the ThVO4 (010) surface in Cmc2_1, no. 36 was studied in r2SCAN meta-GGA, where its E_vac − E_VBM equals 5.4 eV.
Within r2SCAN+rVV10, the B3AsP2 (100) surface in Imm2, no. 44 is found to have an E_vac − E_VBM of 5.7 eV.
the Ag3F8 (010) surface in P2_1/c, no. 14 was studied in r2SCAN meta-GGA, where its E_vac − E_VBM equals 9.2 eV.
Within r2SCAN+U, the NiRuSbO6 (010) surface in Cmmm, no. 65 is found to have an E_vac − E_VBM of 6.6 eV.
Within r2SCAN meta-GGA, the Cs5CI4 (101) surface in P-1, no. 2 is found to have an E_vac − E_VBM of 4.1 eV.
Within DFT-LDA, the (10-10) surface of ThPH in P63/mmc is found to have an E_vac − E_VBM of 4.3 eV.
the BaHgSnTe4 (010) surface in I222, no. 23 was studied in r2SCAN+rVV10, where its E_vac − E_VBM equals 5.5 eV.
Within r2SCAN+rVV10, the ZnInGaS4 (001) surface in P2_1/m, no. 11 is found to have an E_vac − E_VBM of 7.0 eV.
Within r2SCAN+D4, the GeSb2Po2Se2 (0001) surface in R-3m, no. 166 is found to have an E_vac − E_VBM of 4.6 eV.
In the lab, CdTe (F-43m) shows an ionisation energy of 5.7 eV. Within r2SCAN+rVV10, the CdTe (11-20) surface in R-3, no. 148 is found to have an E_vac − E_VBM of 5.8 eV.
the Cs8CrAs14O4 (10-3) surface in C2, no. 5 (no spin) was studied in r2SCAN+rVV10, where its E_vac − E_VBM equals 3.2 eV.
Within r2SCAN+rVV10, the CuFe2O2F4 (103) surface in P4_2/mnm, no. 136 is found to have an E_vac − E_VBM of 6.7 eV.
the Si3B22C4 (010) surface in Cm, no. 8 was studied in r2SCAN meta-GGA, where its E_vac − E_VBM equals 4.8 eV.
Within r2SCAN+rVV10, the InGaSbAs (11-20) surface in P3m1, no. 156 is found to have an E_vac − E_VBM of 4.6 eV.
The (0001) surface of Mn3PdF8 in R-3 was studied in r2SCAN+U, where its E_vac − E_VBM equals 6.8 eV.
Within r2SCAN meta-GGA, the (001) surface of RbTiF4 in P4/nmm is found to have an E_vac − E_VBM of 1.9 eV.
Within r2SCAN+U, the MnMoF5 (110) surface in C2/c, no. 15 is found to have an E_vac − E_VBM of 6.8 eV.
Within r2SCAN meta-GGA, the Ag2TeO3 (001) surface in P2_1/c, no. 14 is found to have an E_vac − E_VBM of 5.2 eV.
The (100) surface of InSe in I4/m was studied in r2SCAN+rVV10, where its E_vac − E_VBM equals 5.6 eV.
Within r2SCAN+rVV10, the BaSn2As2 (100) surface in P4_2mc, no. 105 is found to have an E_vac − E_VBM of 3.0 eV.
the La2MgGeO6 (112) surface in P2_1/c, no. 14 was studied in r2SCAN meta-GGA, where its E_vac − E_VBM equals 6.4 eV.
the Cs2KEuF6 (110) surface in Fm-3m, no. 225 was studied in r2SCAN+rVV10, where its E_vac − E_VBM equals 5.6 eV.
Within r2SCAN meta-GGA, the (111) surface of Ca2(C2O4)(O2) in C2/m is found to have an E_vac − E_VBM of 5.8 eV.
The (112) surface of CuAu-ordered InGaSb2 in P-4m2 was studied in r2SCAN+rVV10, where its E_vac − E_VBM equals 4.7 eV.